ωB97M-V//r2SCAN+rVV10 run on amorphous HfO2 film surface with an areal OH density of 6.7/nm², reaction O-H* + Y(MeCp)3 → O-Y(MeCp)2* + MeCpH (Y(MeCp)3 = tris(methylcyclopentadienyl)yttrium) at a full inhibitor layer of butanethiol (bound by BuSH + OH* → C4H9S* + H2O; 3.3 per nm²), 1.19 nm² supercell (remark: not checked against measurements; a spectator ligand has slipped on or left its metal; a surface atom is drawn up, over an unknown barrier; an unconfirmed saddle; one patch of a glass that a learned potential made) finished: E_TS relative to the separated reactants = 1.40 eV, ΔE_TS = E_TS(with inhibitor) − E_TS(without inhibitor), best site on each surface = 2.15 eV